First-principles data

the monoclinic InGaP2(010) surface (No. 8) (film 10.0 angstroms in thickness) was studied in r2SCAN+SOC, where its IP equals 5.46 eV. Within LDA, the trigonal SrCa2O3(10-10) surface (No. 164) (film 9.0 angstroms in thickness) is found to have an IP of 2.66 eV. Within HISS, the (100) surface of K2PdS2 (Pbam) (13.6 Å film) is found to have an IP of 4.65 eV. Within HSE12s, a nanosheet of monoclinic CdGeBr4 (No. 12) (2-layer-thick film) is found to have an IP of 7.07 eV.